{"formula": "GeAs4Te7", "sg": "No. 164", "xc": "r2SCAN+D4", "density [g/cm³]": 6.26, "energy above competing phases [meV/atom]": 27}
{"formula": "Pd15FeSe32", "sg": "No. 2", "xc": "r²SCAN", "volume [Å³ per atom]": 20.9}
{"formula": "SrMgO2", "sg": "P4/mmm", "xc": "r²SCAN", "shear modulus [GPa]": 76, "Young's modulus [GPa]": 186}
{"formula": "CuTb2KS4", "sg": "No. 63", "xc": "r2SCAN+rVV10", "density [g/cm³]": 5.05, "energy above competing phases [meV/atom]": -23}
{"formula": "BeCd3O4", "sg": "No. 31", "case": "substitutional C on the O site", "xc": "a hydrogen-like model (on r2SCAN's band mass)", "remark": "a hydrogen-like estimate", "defect's donor level, below the conduction-band bottom [eV]": 0.03}
{"formula": "Pd3Sr4Ge", "sg": "No. 25", "xc": "r²SCAN", "formation energy [eV per atom]": -0.62}
{"formula": "RhNb5Ta6", "sg": "No. 71", "xc": "r²SCAN", "volume [Å³ per atom]": 17.6}
{"formula": "cubic perovskite potassium zinc fluoride", "xc": "HSE06", "calculated band gap [eV]": 6.36}
{"formula": "SnCu32Ba15O32", "sg": "No. 119", "xc": "HSE06", "magnetic moment [μB per atom]": 0.00}
{"formula": "MoCa3O6", "sg": "No. 148", "xc": "r²SCAN", "energy of a vacancy of O in a face [eV]": 4.16}
{"formula": "PdCdAs4O12", "sg": "No. 162", "xc": "r²SCAN", "largest atomic moment [μB]": 1.39, "magnetisation [T]": 0.00, "lead of parallel spins over the best other order [meV per magnetic atom]": -1}
{"formula": "ZrHfAs", "sg": "No. 58", "xc": "r²SCAN", "density [g/cm³]": 9.54, "energy above competing phases [meV/atom]": -14, "cohesive energy [eV/atom]": 5.98, "states at Fermi level [per eV per atom]": 0.53}
{"formula": "MgGa", "sg": "I41/a", "case": "(100) surface", "xc": "r²SCAN", "remark": "on (100), next to Ga and Mg", "barrier to splitting gaseous H2 in r2SCAN [eV]": 0.913, "energy of H2's fragments side by side in r2SCAN [eV]": 0.13, "transition-state energy for splitting H2 in r2SCAN [eV]": 0.91}
{"formula": "Sc5Pt3", "sg": "P63/mcm", "case": "(0001) surface", "xc": "the study of adsorption in HSE06 (starting from r2SCAN's structures)", "adsorption energy of CO by HSE06 [eV]": -2.338}
{"formula": "θ-copper dialuminide", "case": "P interstitial defect", "xc": "r²SCAN", "binding energy of one added P atom [eV]": -0.86, "volume that one added P atom takes up [Å³]": 23.7, "change of the cell's net moment with one P atom added [μB]": 0.00}
{"formula": "HfBiSrKO6", "sg": "No. 216", "xc": "DD-RSH-CAM with spin-orbit coupling", "calculated excess of the least direct gap over the band gap by DD-RSH-CAM [eV]": 0.05}